First-principles data

| Compound | Symmetry | Method | Result |
|---|---|---|---|
| Ga4Cr2O9 | P-3c1 | r²SCAN+U | energy of formation -2.22 eV/atom |
| Ba$_{5}$CrN$_{5}$ | C2/m | DD-r²SCANH with spin-orbit coupling | excess of the least direct gap over the band gap by DD-r2SCANH 0.16 eV |
| C6O3N6 | P212121 | HSE06 | calculated least direct gap 5.23 eV |
| Sr2PdIn3 | P3m1 | r2SCAN | volume 29.0 Å³/atom |